We ran r²SCAN on NaInS2 [R-3m] (at 300 K) and found that its frequency below which heat is carried (50%) is 66 cm-1 and its frequency below which heat is carried (90%) is 182 cm-1.
We ran r²SCAN on triclinic Ca$_2$MoN$_3$ [P-1] (300 K) and found that its frequency below which heat is carried (50%) is 67 cm-1 and its frequency below which heat is carried (90%) is 239 cm-1.
We ran r2SCAN+U+rVV10 on tetragonal Cs$_2$CuMnCl$_6$ [P4/nmm] (300 K) and found that its frequency below which heat is carried (50%) is 38 cm-1 and its frequency below which heat is carried (90%) is 101 cm-1.
When pyrochlore Nd$_2$Sn$_2$O$_7$ (600 K) is calculated with r²SCAN, the frequency below which heat is carried (50%) is 52 cm-1 and the frequency below which heat is carried (90%) is 191 cm-1.
We ran r2SCAN+rVV10 on monoclinic PdBr$_2$ [C2/c] (600 K) and found that its frequency below which heat is carried (50%) is 70 cm-1 and its frequency below which heat is carried (90%) is 111 cm-1.
When CdI2-type ZrTe$_2$ (600 K) is calculated with r2SCAN+rVV10, the frequency below which heat is carried (50%) is 44 cm-1 and the frequency below which heat is carried (90%) is 111 cm-1.
When orthorhombic SrCaZnSbAs [Cmc2$_1$] (600 K) is calculated with r2SCAN+rVV10, the frequency below which heat is carried (50%) is 46 cm-1 and the frequency below which heat is carried (90%) is 111 cm-1.
When La4N2S3 [C2/m] (at 300 K) is calculated with r2SCAN+rVV10, the frequency below which heat is carried (50%) is 54 cm-1 and the frequency below which heat is carried (90%) is 111 cm-1.
When BaGd2Se4 [Pnma] (at 300 K) is calculated with r2SCAN+rVV10, the frequency below which heat is carried (50%) is 40 cm-1 and the frequency below which heat is carried (90%) is 95 cm-1.
When triclinic SrSbF$_7$ [P-1] (300 K) is calculated with r²SCAN, the frequency below which heat is carried (50%) is 35 cm-1 and the frequency below which heat is carried (90%) is 180 cm-1.
We ran r²SCAN on tetragonal KAgO [I4/mmm] (300 K) and found that its frequency below which heat is carried (50%) is 36 cm-1 and its frequency below which heat is carried (90%) is 95 cm-1.
We ran r2SCAN+U on triclinic CoVO$_3$ [P-1] (600 K) and found that its frequency below which heat is carried (50%) is 85 cm-1 and its frequency below which heat is carried (90%) is 257 cm-1.
We ran r²SCAN on monoclinic Sm$_2$OS$_2$ [P2$_1$/c] (600 K) and found that its frequency below which heat is carried (50%) is 44 cm-1 and its frequency below which heat is carried (90%) is 137 cm-1.
When monoclinic CaZn$_3$O$_4$ [Cm] (300 K) is calculated with r²SCAN, the frequency below which heat is carried (50%) is 75 cm-1 and the frequency below which heat is carried (90%) is 160 cm-1.
When orthorhombic Gd$_2$ZrO$_5$ [Cmcm] (600 K) is calculated with r²SCAN, the frequency below which heat is carried (50%) is 55 cm-1 and the frequency below which heat is carried (90%) is 188 cm-1.
When orthorhombic Ba$_6$TeSe$_4$ [Cmcm] (300 K) is calculated with r2SCAN+rVV10, the frequency below which heat is carried (50%) is 36 cm-1 and the frequency below which heat is carried (90%) is 74 cm-1.
When rhombohedral CaZrO$_3$ [R3c] (300 K) is calculated with r²SCAN, the frequency below which heat is carried (50%) is 74 cm-1 and the frequency below which heat is carried (90%) is 224 cm-1.
We ran r²SCAN on monoclinic AgMg$_2$InS$_4$ [Cm] (300 K) and found that its frequency below which heat is carried (50%) is 72 cm-1 and its frequency below which heat is carried (90%) is 197 cm-1.
We ran r2SCAN+rVV10 on ZnBr2 [I41/acd] (at 300 K) and found that its frequency below which heat is carried (50%) is 20 cm-1 and its frequency below which heat is carried (90%) is 53 cm-1.
We ran r2SCAN+rVV10 on Rb2Ge2S5 [C2/c] (at 300 K) and found that its frequency below which heat is carried (50%) is 21 cm-1 and its frequency below which heat is carried (90%) is 69 cm-1.
We ran r2SCAN+rVV10 on tetragonal In$_2$Se$_3$ [I4$_1$md] (300 K) and found that its frequency below which heat is carried (50%) is 19 cm-1 and its frequency below which heat is carried (90%) is 110 cm-1.
When rhombohedral Zn$_2$InSbO$_6$ [R3] (300 K) is calculated with r²SCAN, the frequency below which heat is carried (50%) is 60 cm-1 and the frequency below which heat is carried (90%) is 173 cm-1.
We ran r²SCAN on triclinic Ce$_2$AuP$_2$O [P-1] (600 K) and found that its frequency below which heat is carried (50%) is 34 cm-1 and its frequency below which heat is carried (90%) is 105 cm-1.
When sodalite-type Ca$_4$Al$_6$O$_{13}$ (600 K) is calculated with r²SCAN, the frequency below which heat is carried (50%) is 59 cm-1 and the frequency below which heat is carried (90%) is 311 cm-1.
When triclinic Cr(SO$_4$)F [P-1] (600 K) is calculated with r2SCAN+U, the frequency below which heat is carried (50%) is 87 cm-1 and the frequency below which heat is carried (90%) is 400 cm-1.
We ran r²SCAN on tetragonal Ba$_3$Sc$_2$H$_2$O$_5$ [I4/mmm] (600 K) and found that its frequency below which heat is carried (50%) is 48 cm-1 and its frequency below which heat is carried (90%) is 306 cm-1.
When Na4ScSbO6 [C2] (at 300 K) is calculated with r²SCAN, the frequency below which heat is carried (50%) is 71 cm-1 and the frequency below which heat is carried (90%) is 214 cm-1.
When cubic Ca3AsBr3 [Pm-3m] (at 300 K) is calculated with r2SCAN+rVV10, the frequency below which heat is carried (50%) is 98 cm-1 and the frequency below which heat is carried (90%) is 169 cm-1.
When tetragonal Ti$_2$Ni$_2$GeSb [I-42d] (300 K) is calculated with r²SCAN, the frequency below which heat is carried (50%) is 74 cm-1 and the frequency below which heat is carried (90%) is 156 cm-1.
We ran r²SCAN on monoclinic InPO$_4$·2H$_2$O [P2$_1$/c] (300 K) and found that its frequency below which heat is carried (50%) is 56 cm-1 and its frequency below which heat is carried (90%) is 109 cm-1.
When In2Si2O7 [Fd-3m] (at 300 K) is calculated with r²SCAN, the frequency below which heat is carried (50%) is 90 cm-1 and the frequency below which heat is carried (90%) is 523 cm-1.
We ran r2SCAN+U on aeschynite-type YCrWO$_6$ (300 K) and found that its frequency below which heat is carried (50%) is 67 cm-1 and its frequency below which heat is carried (90%) is 136 cm-1.